HSE12s predicts that niobium-site rhenium in L12 NbIr3 (1 in 8) has a density of states N(E) averaged over approximately EF ± 0.4 eV of 0.333 states/eV per atom.
r2SCAN+D3(BJ) gives silicon-site gallium in Cs2SiH6 in Fm-3m, No. 225 (1 in 8) a total magnetic moment per cell of 1 Bohr magnetons and a highest spin moment of any atom of 0.115 Bohr magnetons.
HSEsol predicts that the Sc3Zn7Ga2 (100) surface in C2/m, No. 12 (4.2 Å film) has a computed band gap of 0.00 eV.
GGA-PBEsol gives Nb2In in P2_1/m, No. 11 (remark: doubtful: it relaxed to a cell whose proportions differ from the given one's by over 8%) a mean atomic volume of 18.6 Å3/atom.